Calculated properties

CoCp2 adsorbed on bare AlN(10-10), coverage 1.08 per nm², intact; r²SCAN+rVV10 (remark: partly dissociated, with a bond stretched by over 18%; at best metastable, as a reacted form is lower in r2SCAN+rVV10); shortest Co(adsorbate)-Al(surface) bond length 2.75 Å; shortest C(adsorbate)-N(surface) bond length 1.55 Å; largest change in Co–C bond distance upon adsorption 2.103 Å; largest change in d(C–C) from the free to the adsorbed molecule 0.142 Å